4H-SiC, Na_i defect, 4H host, defect charge +1 | r²SCAN | d(Na–C) for the 3 closest C atoms 2.09 angstrom | radial force constant kr between Na and each of its 3 nearest C neighbours 7.9 eV/Å² | d(Na–Si) for the 3 closest Si atoms 2.18 angstrom | radial force constant kr between Na and each of its 3 nearest Si neighbours 10.2 eV/Å² | Na–C distance (4th to 6th nearest C atoms) 2.37 angstrom | Na–C stretching force constant for the 4th to 6th nearest C atoms 1.9 eV/Å²